First-principles data

A neutral O interstitial defect in S2SeZn3 [I-4m2] (30-atom supercell, referenced to the pure elements) was studied in SevenNet-l3i5 (machine-learned potential), where its formation energy equals 0.31 eV.